Computed values

Hf$_4$NbZn$_3$ (P4/mmm, no. 123)
functional: DFT (r2SCAN)
reflectance at a wavelength of 450 nm: 52 %
reflectance at a wavelength of 550 nm: 52 %
reflectance at a wavelength of 633 nm: 52 %
reflectance at a wavelength of 650 nm: 52 %

SrCoGa (P4/nmm, no. 129)
functional: r²SCAN+rVV10
reflectance at a wavelength of 450 nm: 43 %
reflectance at a wavelength of 550 nm: 50 %
reflectance at a wavelength of 633 nm: 55 %
reflectance at a wavelength of 650 nm: 54 %

Y2CuGa3 (P3m1)
functional: DFT (r2SCAN)
reflectance at a wavelength of 450 nm: 50 %
reflectance at a wavelength of 550 nm: 59 %
reflectance at a wavelength of 633 nm: 58 %
reflectance at a wavelength of 650 nm: 56 %

Ru$_4$RhPt (C2/m, no. 12)
functional: DFT (r2SCAN)
reflectance at a wavelength of 450 nm: 78 %
reflectance at a wavelength of 550 nm: 78 %
reflectance at a wavelength of 633 nm: 78 %
reflectance at a wavelength of 650 nm: 78 %

SrAgZn (P-6m2)
functional: DFT (r2SCAN)
reflectance at a wavelength of 450 nm: 72 %
reflectance at a wavelength of 550 nm: 66 %
reflectance at a wavelength of 633 nm: 63 %
reflectance at a wavelength of 650 nm: 62 %

Sr2Au4InGa3 (P-4m2)
functional: DFT (r2SCAN)
reflectance at a wavelength of 450 nm: 66 %
reflectance at a wavelength of 550 nm: 71 %
reflectance at a wavelength of 633 nm: 69 %
reflectance at a wavelength of 650 nm: 68 %

Ag3Au5 (Cmmm)
functional: DFT (r2SCAN)
reflectance at a wavelength of 450 nm: 38 %
reflectance at a wavelength of 550 nm: 84 %
reflectance at a wavelength of 633 nm: 93 %
reflectance at a wavelength of 650 nm: 93 %

La$_6$YMg$_5$ (Cmmm, no. 65)
functional: DFT (r2SCAN)
reflectance at a wavelength of 450 nm: 58 %
reflectance at a wavelength of 550 nm: 58 %
reflectance at a wavelength of 633 nm: 63 %
reflectance at a wavelength of 650 nm: 63 %

Ba$_3$YbRu$_2$O$_9$ (P6$_3$/mmc, no. 194)
functional: DFT (r2SCAN)
reflectance at a wavelength of 450 nm: 19 %
reflectance at a wavelength of 550 nm: 18 %
reflectance at a wavelength of 633 nm: 18 %
reflectance at a wavelength of 650 nm: 18 %

Sc$_4$PtZn$_3$ (Pmmm, no. 47)
functional: DFT (r2SCAN)
reflectance at a wavelength of 450 nm: 42 %
reflectance at a wavelength of 550 nm: 48 %
reflectance at a wavelength of 633 nm: 51 %
reflectance at a wavelength of 650 nm: 51 %

Mg$_4$AuBi (Pmc2$_1$, no. 26)
functional: DFT (r2SCAN)
reflectance at a wavelength of 450 nm: 64 %
reflectance at a wavelength of 550 nm: 63 %
reflectance at a wavelength of 633 nm: 58 %
reflectance at a wavelength of 650 nm: 59 %

La$_2$NiSn$_3$ (Cm, no. 8)
functional: DFT (r2SCAN)
reflectance at a wavelength of 450 nm: 48 %
reflectance at a wavelength of 550 nm: 52 %
reflectance at a wavelength of 633 nm: 55 %
reflectance at a wavelength of 650 nm: 55 %